At the G0W0 from r²SCAN + r²SCAN+rVV10 relaxation energies level, C_Al in aluminum antimonide (remark: spin-orbit coupling matters here, and is left out; not converged with the cell's size; not checked against measurements) shows an E(+1/0) - E_VBM of 0.80 eV and an acceptor ionization energy (0/−1) of 1.21 eV.